{"compound": "La0.5Y0.5Al0.5In0.5O3–LaAlO3 heterointerface, strained to NdGaO3 (001)", "method": "a dielectric-dependent hybrid + SOC", "valence band discontinuity ΔEv (positive if higher in La0.5Y0.5Al0.5In0.5O3) [eV]": -0.242, "computed band gap of La0.5Y0.5Al0.5In0.5O3 [eV]": 6.42, "computed band gap of LaAlO3 [eV]": 5.44}
{"compound": "KNb0.75Ta0.25O3–BaTiO3 heterointerface, strained to KNbO3 (001)", "method": "a dielectric-dependent hybrid + SOC", "valence band discontinuity ΔEv (positive if higher in KNb0.75Ta0.25O3) [eV]": -0.186, "computed band gap of KNb0.75Ta0.25O3 [eV]": 3.02, "computed band gap of BaTiO3 [eV]": 3.18}
{"compound": "SrSnO3–SrTiO3 heterointerface, strained to SrSn0.5Ti0.5O3 (001)", "method": "a dielectric-dependent hybrid + SOC", "valence band discontinuity ΔEv (positive if higher in SrSnO3) [eV]": -1.02, "computed band gap of SrSnO3 [eV]": 4.59, "computed band gap of SrTiO3 [eV]": 3.39}
{"compound": "Cd0.25Mg0.75S0.375Se0.3125Te0.3125–In0.1875Al0.8125As0.375Sb0.625 heterointerface, strained to GaSb (110)", "method": "HSE06 + SOC", "valence band discontinuity ΔEv (positive if higher in Cd0.25Mg0.75S0.375Se0.3125Te0.3125) [eV]": -1.39, "computed band gap of Cd0.25Mg0.75S0.375Se0.3125Te0.3125 [eV]": 2.38, "computed band gap of In0.1875Al0.8125As0.375Sb0.625 [eV]": 1.45}
{"compound": "GaSb0.6875As0.3125–CdSe0.1875S0.8125 heterointerface, strained to InP (110)", "method": "HSE06 + SOC", "valence band discontinuity ΔEv (positive if higher in GaSb0.6875As0.3125) [eV]": 1.85, "computed band gap of GaSb0.6875As0.3125 [eV]": 0.693, "computed band gap of CdSe0.1875S0.8125 [eV]": 1.91}
{"compound": "Ge–AlAs heterointerface, strained to GaAs (110)", "expt.": "the interface of Ge with AlAs: valence band offset = 0.95 eV (Ge's edge is the higher)", "method": "HSE06 + SOC", "valence band discontinuity ΔEv (positive if higher in Ge) [eV]": 1.26, "computed band gap of Ge [eV]": 0.711, "computed band gap of AlAs [eV]": 1.97}
{"compound": "BaTiO3–SrHfO3 heterointerface, strained to KNbO3 (001)", "method": "a dielectric-dependent hybrid + SOC", "valence band discontinuity ΔEv (positive if higher in BaTiO3) [eV]": 0.756, "computed band gap of BaTiO3 [eV]": 3.19, "computed band gap of SrHfO3 [eV]": 6.32}
{"compound": "ZnO–Mg0.125Cd0.125Zn0.75O heterointerface, strained to ZnO (0001)", "method": "HSE06 + SOC", "remark": "this method failed a lab check: barrier for holes", "valence band discontinuity ΔEv (positive if higher in ZnO) [eV]": 0.0822}
{"compound": "GaN–Ga0.8125Al0.1875N heterointerface, strained to GaN (10−10)", "method": "HSE06 + SOC", "remark": "this method failed a lab check: barrier for holes", "valence band discontinuity ΔEv (positive if higher in GaN) [eV]": 0.0979}
{"compound": "Zn0.1875Cd0.8125S/GaAs on GaAs(110)", "method": "HSE06 + SOC", "valence band discontinuity ΔEv (positive if higher in Zn0.1875Cd0.8125S) [eV]": -1.40, "computed band gap of Zn0.1875Cd0.8125S [eV]": 2.23, "computed band gap of GaAs [eV]": 1.30}
{"compound": "β-Ga1.75In0.25O3–β-Ga1.25Al0.75O3 heterointerface, strained to β-Ga2O3 (001)", "method": "a dielectric-dependent hybrid + SOC", "remark": "this method failed a lab check: barrier for holes", "valence band discontinuity ΔEv (positive if higher in β-Ga1.75In0.25O3) [eV]": 0.0362}
{"compound": "SrHf0.5Ge0.5O3/PbHfO3 on NdScO3(001)", "method": "a dielectric-dependent hybrid + SOC", "valence band discontinuity ΔEv (positive if higher in SrHf0.5Ge0.5O3) [eV]": -1.05, "computed band gap of SrHf0.5Ge0.5O3 [eV]": 6.81, "computed band gap of PbHfO3 [eV]": 3.10}
{"compound": "β-Ga2O3/β-Al0.75In0.25GaO3 on β-AlGaO3(010)", "method": "a dielectric-dependent hybrid + SOC", "remark": "this method failed a lab check: barrier for holes", "valence band discontinuity ΔEv (positive if higher in β-Ga2O3) [eV]": -0.0838}
{"compound": "Ga0.9375In0.0625N–Ga0.6875Al0.3125N heterointerface, strained to GaN (0001)", "method": "HSE06 + SOC", "remark": "this method failed a lab check: barrier for holes", "valence band discontinuity ΔEv (positive if higher in Ga0.9375In0.0625N) [eV]": 0.312}
{"compound": "GaN–In0.3125Al0.25Ga0.4375N heterointerface, strained to GaN (10−10)", "method": "HSE06 + SOC", "remark": "this method failed a lab check: barrier for holes", "valence band discontinuity ΔEv (positive if higher in GaN) [eV]": -0.0536}
{"compound": "Ga0.8125Al0.1875As–MgS heterointerface, strained to Ge (110)", "method": "HSE06 + SOC", "valence band discontinuity ΔEv (positive if higher in Ga0.8125Al0.1875As) [eV]": 2.68, "computed band gap of Ga0.8125Al0.1875As [eV]": 1.54, "computed band gap of MgS [eV]": 4.53}
{"compound": "InP/Zn0.5Cd0.5Se on InP(110)", "method": "HSE06 + SOC", "valence band discontinuity ΔEv (positive if higher in InP) [eV]": 0.431, "computed band gap of InP [eV]": 1.38, "computed band gap of Zn0.5Cd0.5Se [eV]": 1.75}
{"compound": "PbGe0.75Zr0.25O3–AgSbO3 heterointerface, strained to SrTiO3 (001)", "method": "a dielectric-dependent hybrid + SOC", "valence band discontinuity ΔEv (positive if higher in PbGe0.75Zr0.25O3) [eV]": 0.0518, "computed band gap of PbGe0.75Zr0.25O3 [eV]": 3.25, "computed band gap of AgSbO3 [eV]": 0.999}
{"compound": "GaN–Ga0.3125Al0.6875N heterointerface, strained to GaN (10−10)", "method": "HSE06 + SOC", "remark": "this method failed a lab check: barrier for holes", "valence band discontinuity ΔEv (positive if higher in GaN) [eV]": 0.361}
{"compound": "PbHfO3–PbTiO3 heterointerface, strained to KTaO3 (001)", "method": "a dielectric-dependent hybrid + SOC", "valence band discontinuity ΔEv (positive if higher in PbHfO3) [eV]": -0.303, "computed band gap of PbHfO3 [eV]": 3.05, "computed band gap of PbTiO3 [eV]": 2.37}
{"compound": "BaTi0.25Sn0.75O3–KNbO3 heterointerface, strained to SrHfO3 (001)", "method": "a dielectric-dependent hybrid + SOC", "valence band discontinuity ΔEv (positive if higher in BaTi0.25Sn0.75O3) [eV]": -0.628, "computed band gap of BaTi0.25Sn0.75O3 [eV]": 4.35, "computed band gap of KNbO3 [eV]": 2.72}
{"compound": "PbSnO3–CaSnO3 heterointerface, strained to SrSnO3 (001)", "method": "a dielectric-dependent hybrid + SOC", "valence band discontinuity ΔEv (positive if higher in PbSnO3) [eV]": 1.32, "computed band gap of PbSnO3 [eV]": 3.01, "computed band gap of CaSnO3 [eV]": 4.56}
{"compound": "YGaO3–CaTiO3 heterointerface, strained to YGaO3 (001)", "method": "a dielectric-dependent hybrid + SOC", "valence band discontinuity ΔEv (positive if higher in YGaO3) [eV]": -0.313, "computed band gap of YGaO3 [eV]": 6.49, "computed band gap of CaTiO3 [eV]": 3.93}
{"compound": "KTaO3–Sr0.5Pb0.5Zr0.75Ge0.25O3 heterointerface, strained to SrSnO3 (001)", "method": "a dielectric-dependent hybrid + SOC", "valence band discontinuity ΔEv (positive if higher in KTaO3) [eV]": -0.859, "computed band gap of KTaO3 [eV]": 3.66, "computed band gap of Sr0.5Pb0.5Zr0.75Ge0.25O3 [eV]": 4.15}
{"compound": "PbTiO3/PbSn0.5Ti0.5O3 on SrTiO3(001)", "method": "a dielectric-dependent hybrid + SOC", "valence band discontinuity ΔEv (positive if higher in PbTiO3) [eV]": 0.217, "computed band gap of PbTiO3 [eV]": 2.41, "computed band gap of PbSn0.5Ti0.5O3 [eV]": 3.08}
{"compound": "KNb0.25Ta0.75O3–Sr0.5Ba0.5TiO3 heterointerface, strained to SrTiO3 (001)", "method": "a dielectric-dependent hybrid + SOC", "valence band discontinuity ΔEv (positive if higher in KNb0.25Ta0.75O3) [eV]": -0.458, "computed band gap of KNb0.25Ta0.75O3 [eV]": 3.55, "computed band gap of Sr0.5Ba0.5TiO3 [eV]": 3.30}
{"compound": "BaSn0.75Ti0.25O3/KNbO3 on KNbO3(001)", "method": "a dielectric-dependent hybrid + SOC", "valence band discontinuity ΔEv (positive if higher in BaSn0.75Ti0.25O3) [eV]": -0.495, "computed band gap of BaSn0.75Ti0.25O3 [eV]": 4.71, "computed band gap of KNbO3 [eV]": 2.89}
{"compound": "β-Ga1.75In0.25O3–β-Al0.5In0.25Ga1.25O3 heterointerface, strained to β-Al0.25In0.25Ga1.5O3 (010)", "method": "a dielectric-dependent hybrid + SOC", "remark": "this method failed a lab check: barrier for holes", "valence band discontinuity ΔEv (positive if higher in β-Ga1.75In0.25O3) [eV]": -0.115}
{"compound": "LaInO3/SrSnO3 on LaInO3(001)", "method": "a dielectric-dependent hybrid + SOC", "valence band discontinuity ΔEv (positive if higher in LaInO3) [eV]": 0.650, "computed band gap of LaInO3 [eV]": 4.78, "computed band gap of SrSnO3 [eV]": 3.94}
{"compound": "Al0.9375In0.0625N–Ga0.25Al0.75N heterointerface, strained to AlN (0001)", "method": "HSE06 + SOC", "remark": "this method failed a lab check: barrier for holes", "valence band discontinuity ΔEv (positive if higher in Al0.9375In0.0625N) [eV]": 0.0689}
{"compound": "Cd0.125Zn0.875O/ZnO on GaN(10−10)", "method": "HSE06 + SOC", "remark": "this method failed a lab check: barrier for holes", "valence band discontinuity ΔEv (positive if higher in Cd0.125Zn0.875O) [eV]": 0.0567}
{"compound": "Ag0.5Na0.5TaO3–La0.5Bi0.5Ga0.75Sc0.25O3 heterointerface, strained to AgNbO3 (001)", "method": "a dielectric-dependent hybrid + SOC", "valence band discontinuity ΔEv (positive if higher in Ag0.5Na0.5TaO3) [eV]": -0.00300, "computed band gap of Ag0.5Na0.5TaO3 [eV]": 3.53, "computed band gap of La0.5Bi0.5Ga0.75Sc0.25O3 [eV]": 3.96}